Calculated properties

## CaPdSn2 (Cmcm, No. 63)
DFT (r2SCAN) results
mean absorption of a small sphere in water from 700 to 1350 nm: 7.6 μm² per μm³
mean absorption of a small sphere in water from 400 to 700 nm: 15.7 μm² per μm³